Simulation summary

formula & symmetry & functional & reflectance (λ = 450 nm) [%] & reflectance (λ = 550 nm) [%] & reflectance (λ = 633 nm) [%] & reflectance (λ = 650 nm) [%] \\
\hline
La$_{2}$Pt$_{4}$GaSn$_{3}$ & P-4m2 & r2SCAN meta-GGA & 38 & 48 & 50 & 53 \\